DFT results

triclinic Ga₉As₈N (space group P1) | HSE06 with spin-orbit coupling where it matters, at 300 K | electron density-of-states effective mass (HSE06): 0.07 m_e
tetragonal Ba₂SiP₄ (space group I-42d) | HSE06 with spin-orbit coupling where it matters, at 300 K | electron density-of-states effective mass (HSE06): 1.47 m_e